Computed values

r²SCAN+rVV10 with HSE06 band edges gives interstitial Fe (Fe_i) in ordered Ga0.5Al0.5Sb (P-4m2) (ordered phase of the alloy, optimal growth conditions for incorporation, Fe chemical potential -0.1 eV relative to its elemental reference) (remark: a lower state may be missing; not checked against measurements) a defect formation energy of the +2 charge state for EF at the valence band edge of 1.81 eV, a defect formation energy of the +1 charge state for EF at the valence band edge of 1.57 eV, a defect formation energy of the 0 charge state for EF at the valence band edge of 2.38 eV, a defect formation energy of the -2 charge state for EF at the valence band edge of 5.52 eV and a formation energy with the Fermi level at midgap of 2.11 eV.
ωB97M-V/SMD//B3LYP-D4 with 12 explicit outer waters predicts that [Y(H2O)8]3+ + Br- = [YBr(H2O)7]2+ + H2O (aqueous) (remark: this method missed its lab check; the method's mean absolute error on like measurements is 2.5 log units; a species may have a lower form) has a log10 of the stability constant at 25 °C of -2.2 and a ΔrG° at 25 °C of 12.5 kJ/mol.
r²SCAN-D4/SMD//B3LYP-D4 predicts that the aqueous cleavage of the Si-O bond of Si(OH)-O at a corner of the cube Si8O12, whose other corners bear H (a cluster model of SiO2) by acid hydrolysis with H3O⁺ (3 additional explicit H₂O, etchant at 1 mol L⁻¹, associative reaction path) (remark: this method missed its lab check; probably too high, as the hydronium must stay beside the bond) has a Gibbs energy of activation at 25 °C taken as the largest increase from the reactants or any preceding minimum of 99.1 kJ/mol and a log10 of the pseudo-first-order Eyring rate constant per bond in s⁻¹ at 25 °C and 1 mol/L etchant of -4.6.
RPBE-D3//r²SCAN+rVV10 gives WF6 on the fully Ge–H terminated Ge(110) surface (non-dissociative adsorption, θ = 0.74 nm⁻²) (remark: not checked against measurements; the gap nearly closes, so it's sensitive to the cell and method) a binding energy to the surface (negative if bound) of -0.28 eV.
RPBE gives Hf diffusion along the coincidence interface of Cu(111) with bcc Ta(110) (surface cell ratio 14:10, misorientation 10.2°, Ta strain ε1 = 3.1%, ε2 = -2.7%) (remark: the same calculation in r2SCAN missed its lab check; an idealized interface) a Q along [-101] (formation + migration) of 1.48 eV, a Q along [1-21] (formation + migration) of 1.48 eV, a minimum activation energy over directions, referenced to bulk diffusion of 0.03 eV and an activation energy of the triple product sδD_gb minus that of bulk diffusion (easiest direction) of -0.35 eV.
DD-PBE0 on HSE06 geometries predicts that a Si-on-Ga substitution complexed with a Ga vacancy (Si_Ga–V_Ga) in GaAs (gallium(III) arsenide) (charge 0, spin 1, about C1 symmetry, nucleus: As with 3 Ga at 2.43 to 2.46 Å, 3.66 Å from the atom with the most spin) (remark: the ground state is unsure) has an integrated spin magnetization in the atom's Voronoi volume of 0.081 electrons.
r²SCAN on HSE06 geometries gives a S-on-O substitution complexed with an Y-on-Hf substitution (S_O–Y_Hf) in monoclinic hafnium dioxide (P21/c) (0 charge state, spin-1/2, at the O site with 3 Hf neighbors at an average distance of 2.08 Å, near-C1 symmetry) (remark: this charge is never the stable one) a summed spin population Σρ(Hf) of 0.00 electrons, a summed spin population Σρ(O) of 0.44 electrons, a summed spin population Σρ(S) of 0.54 electrons and a summed spin population Σρ(Y) of 0.02 electrons.
HISS gives Ga_Si near the Si3N4/Al0.25Ga0.75N heterointerface on the polar faces (3.7 Å into the amorphous Si3N4 from interface 2, the N face, (000-1), of Al0.25Ga0.75N against Si3N4, at a site bonded to 4 N) (remark: one site in one model; shallow levels aren't counted) a lowest-energy charge state over the entire Al0.25Ga0.75N bandgap of -1 e.